the reaction CH3NH* → CH3N* + H* on Si-terminated TaSi2(10-12) / optB88-vdW//rev-vdW-DF2 (remark: not checked against measurements) / ΔrE for separately adsorbed species -0.27 eV
surface reaction SiHCl_ads → SiCl_ads + H_ads on Ti5Si3(0001), Si/Ti termination / optB88-vdW//rev-vdW-DF2 (remark: not checked against measurements; the program warned about an electronic state) / ΔrE for separately adsorbed species -0.50 eV
bare W(110), reaction MoCl5 → MoCl4* + Cl* at a full inhibitor layer of benzotriazole (bound by benzotriazole → C6H5N3*; 2.0 per nm²), 1.48 nm² cell / optB88-vdW//r²SCAN+rVV10 (remark: not checked against measurements; the inhibitors move aside, over an unknown barrier) / ΔE_rxn (separated reactants → adsorbed products) -5.05 eV
the reaction cyclo[CH(CH2CH3)CH2CH2CH2CH2]* → cyclo[C(CH2CH3)CH2CH2CH2CH2]* + H* on Rh(211) / rev-vdW-DF2 (remark: not checked against measurements) / ΔrE for separately adsorbed species -0.24 eV